Calculated properties

| formula | functional | remark | result |
|---|---|---|---|
| amorphous Ta44Hf32Y24 oxide | r2SCAN+rVV10 | a learned potential made the glass | mass density (ρ) 7.95 g/cm^3 |
| amorphous Zn69Hf26Si5 oxide | r2SCAN+rVV10 | a learned potential made the glass | high-frequency dielectric constant 3.98; static relative permittivity 15.9 |
| non-crystalline Se-Ge-As (34 at.% Ge and 29 at.% As, balance Se) | r2SCAN+rVV10 | a learned potential made the glass | harmonic specific heat at 100 K 0.222 J/g·K; harmonic specific heat at 150 K 0.270 J/g·K; harmonic specific heat at 200 K 0.293 J/g·K; harmonic specific heat at 250 K 0.305 J/g·K; harmonic specific heat at 300 K 0.312 J/g·K; harmonic specific heat at 400 K 0.320 J/g·K |
| non-crystalline silicon calcium aluminum oxide (Si<sub>0.56</sub>Ca<sub>0.32</sub>Al<sub>0.12</sub>O<sub>1.62</sub>) | r2SCAN+rVV10 | a learned potential made the glass | harmonic specific heat at 500 K 0.930 J/g·K; harmonic specific heat at 600 K 0.980 J/g·K |